{"formula": "hexagonal La2O3", "case": "Fe_{La} defect, charge +1, spin 3, about Cs symmetry, nucleus: La with 7 O at 2.31 to 2.68 Å, 5.97 Å from the atom with the most spin", "xc": "PBEsol on HSE06 geometries", "remark": "hardly checked against measurements for such a metal; not a gapped ground state in this method; the isotropic part lacks core polarization", "¹³⁹La isotropic hyperfine coupling constant [MHz]": -3.30, "anisotropic ¹³⁹La hyperfine coupling constant b (A∥ = a + 2b) [MHz]": 3.91}